OsMg<sub>2</sub>Na<sub>3</sub>O<sub>6</sub> in C2/m was studied in r2SCAN, where its m* of holes at 2° from the a-axis equals 1.7 m_e, its valence-band hole effective mass at an angle of 2° to the reciprocal axis c* equals 10 m_e and its b-axis hole mass m<sub>h</sub>,b equals 16 m_e.
MnNiTeO<sub>6</sub> in P4<sub>2</sub>nm was studied in r2SCAN+U, where its hole effective mass in the ab plane equals 1.9 m_e and its m<sub>h</sub>* along c equals 4.4 m_e.